{"formula": "L21 MnPd2In", "case": "+3% equibiaxial strain in (001)", "measured": "unstrained MnPd2In (cubic, Fm-3m): ordered moment = 4.3 μB (for Mn, 4.2 K)", "xc": "LDA", "D(E) averaged from about 0.2 eV below to about 0.2 eV above E_F [states/eV per atom]": 0.549, "Fermi velocity averaged over the Fermi surface [10⁵ m/s]": 5.483, "spin polarization near E_F [%]": -32.47, "largest on-site spin moment [μ_B]": 3.589, "magnetocrystalline anisotropy energy (MAE, easy axis positive) [meV/atom]": 0.085, "uniaxial magnetocrystalline anisotropy constant K_u (positive for easy axis) [MJ/m³]": 0.904}
{"formula": "KAuCdSe2", "sg": "P2/c, no. 13", "xc": "mBEEF", "V/N [Å³/atom]": 29.8}
{"formula": "Rb2KAu3Bi2", "sg": "R-3m, no. 166", "case": "+4.5% shear deformation between [0001] and [11-20]", "xc": "PBEsol", "reciprocal of the direction-averaged inverse hole effective mass [m_e]": 0.321, "strain energy E_s [meV/atom]": 1.578, "shear stress σ_s [GPa]": 0.352}
{"formula": "Sr2FeZnO6", "sg": "Fm-3m, no. 225", "case": "at 9 GPa", "xc": "HSE06", "largest on-site spin moment [μ_B]": 2.623}
{"formula": "BaLi4Sb2", "sg": "R-3m, no. 166", "xc": "PBEsol", "average electron effective mass [m_e]": 0.37}
{"formula": "Hf2ZrTiO8", "sg": "P-42m", "case": "-0.5% biaxial strain in the (001) plane", "xc": "r2SCAN", "remark": "doubtful", "reciprocal of the direction-averaged inverse hole effective mass [m_e]": 2.496}
{"formula": "AgLuTe2", "sg": "R-3m", "xc": "HSE06", "V/N [Å³/atom]": 28.6}
{"formula": "Cr3Mo3Si2", "sg": "R-3, no. 148", "case": "at 7.5 GPa", "xc": "OFR2", "V/N [Å³/atom]": 12.5}
{"formula": "C10H4Cl2N4S4", "sg": "P21/c, no. 14", "xc": "HSE06+D3", "remark": "doubtful", "average electron effective mass [m_e]": 0.90}
{"formula": "La4Au3Zn", "sg": "Pmm2, no. 25", "xc": "PBEsol", "elastic-constant Debye temperature T_D [K]": 132.9}
{"formula": "YFeIn", "sg": "C2/m, no. 12", "case": "at 4 GPa", "xc": "r2SCAN", "D(E) averaged from about 0.2 eV below to about 0.2 eV above E_F [states/eV per atom]": 0.675, "spin polarization near E_F [%]": -13.80, "largest on-site spin moment [μ_B]": 1.545}
{"formula": "Ir2RhCo4Ni", "sg": "P4/mmm, no. 123", "xc": "rVV10", "remark": "doubtful: the result may have an error that comes from the set-up or the analysis", "magnetocrystalline anisotropy energy (MAE, easy axis positive) [meV/atom]": -0.208, "uniaxial magnetocrystalline anisotropy constant K_u (positive for easy axis) [MJ/m³]": -2.654}
{"formula": "Cu2HgAl2S5", "sg": "Cm, no. 8", "case": "Cm configuration, 53% heteroatomic pairs", "xc": "r2SCAN", "remark": "doubtful: it includes the strain energy of another functional's geometry", "energy measured from that of the Cm ordering with an unlike-pair fraction of 68% [meV/atom]": 57.59}
{"formula": "LiSr2RuO6", "sg": "I4/m, no. 87", "xc": "WC", "theoretical E_g [eV]": 0.00}
{"formula": "Ag3SO4F", "sg": "P-43m", "case": "-3.6% biaxial strain in the (001) plane, other dimensions held", "xc": "SevenNet-0 (machine-learned potential)", "strain energy E_s [meV/atom]": 14.90, "average of the two in-plane principal stresses (tension taken as positive) [GPa]": -5.090}
{"formula": "Fe4Co2PtNi3", "sg": "Amm2, no. 38", "case": "at 12 GPa", "xc": "r2SCAN", "V/N [Å³/atom]": 11.1}
{"formula": "SrLaAgZn", "sg": "Pm, no. 6", "case": "Pm configuration, 50% heteroatomic pairs", "xc": "HSE06", "D(E) averaged from about 0.4 eV below to about 0.4 eV above E_F [states/eV per atom]": 0.764}
{"formula": "Li2LaRuO6", "sg": "Fm-3m, no. 225", "xc": "PBEsol", "theoretical E_g [eV]": 0.00}
{"formula": "Mg2CdZnO4", "sg": "Pm, no. 6", "xc": "PBEsol", "bulk modulus K [GPa]": 121}
{"formula": "Cs2FeSe2O6", "sg": "R-3m", "xc": "LDA", "magnetic moment [μ_B/atom]": 0.36}
{"formula": "In5AlP6", "sg": "C2/m, no. 12", "xc": "PBEsol", "D(E) averaged from about 0.4 eV below to about 0.4 eV above E_F [states/eV per atom]": 0.440}
{"formula": "HfWMn4", "sg": "F-43m, no. 216", "case": "lattice fixed to that of TiWMn4", "xc": "r2SCAN", "D(E) averaged from about 0.2 eV below to about 0.2 eV above E_F [states/eV per atom]": 1.360}
{"formula": "GdCo2Ge2", "sg": "I4/mmm, no. 139", "case": "+1.5% shear deformation between [001] and [100]", "xc": "PBEsol+SOC", "D(E) averaged from about 0.4 eV below to about 0.4 eV above E_F [states/eV per atom]": 0.752, "largest on-site spin moment [μ_B]": 6.772, "max. abs. orbital moment on a single atom [μ_B]": 0.049}
{"formula": "Ag2In2S3Te", "sg": "C2", "xc": "SG4", "theoretical E_g [eV]": 0.26}